Calculated properties

Task: estimate the DFT (PBEsol) result for trigonal AsCNbZr in P3̄m1 (biaxial ε∥ = -1.2%, (101̄0) plane).
Answer: density of states N(E) averaged over approximately EF ± 0.4 eV 0.366 states/eV per atom, strain-induced change in total energy 3.919 meV/atom and average in-plane stress (tensile positive) -3.886 GPa

Q: What does DFT (r2SCAN) give for tetragonal In₂RhV₅ in P4̄m2 (remark: doubtful: two programs disagree under PBEsol)?
A: The n at 589 nm is 3.127, the k at 589 nm is 3.841 and the k at 193 nm is 1.971.

Q: What does DFT (r2SCAN) give for orthorhombic HgSeTeZn in Pmn2₁ (uniaxial strain ε = +1% along [100])?
A: The largest Hg–ligand distance in the first coordination shell is 2.819 Å and the average lateral strain is -0.316 %.

Q: What does r2SCAN+D3(BJ) give for monoclinic S₈SnTa₂W in Cm (at 1 gigapascals)?
A: The a-axis length is 24.67 Å, the cell parameter along the b axis is 3.349 Å, the cell length c is 5.825 Å, the density ρ is 6.539 g cm⁻³, the nearest-neighbor distance averaged over all atoms is 2.452 Å and the smallest first-neighbour distance of tantalum is 2.439 Å.